LAK on r2SCAN geometries run on melt-quenched amorphous InGaZnO4 (quench rate 3 K/ps), Zn atom (bonded to 3 O; to 4 O without the defect; 1.64 Å from the defect) at an O vacancy (charge 0; the missing O was bonded to 2 In and 1 Zn; nearest metals Zn at 1.6 Å, In at 1.9 Å, In at 1.9 Å, Ga at 3.3 Å and Zn at 3.6 Å) (remark: such values missed their lab check; a learned potential made the glass) finished: QCC C_Q for Zn-67 = 18.3 MHz